Calculated properties

We ran HSE06 on r2SCAN geometries on a Zn atom (bonded to 4 O; 3.43 Å from the defect) at an O vacancy holding one H (charge +1; as H on metal; the missing O was bonded to 1 In, 2 Ga and 1 Zn; nearest metals Ga at 1.9 Å, Ga at 2.2 Å, In at 2.3 Å, Zn at 2.5 Å and Ga at 3.0 Å) in reduced-density amorphous InGaZnO4 (ρ = 4.75 g cm⁻³) (remark: such values missed their lab check; a learned potential made the glass; the sign means little, as η is near 1) and found that its ⁶⁷Zn NQCC (C_Q) is -18.3 MHz.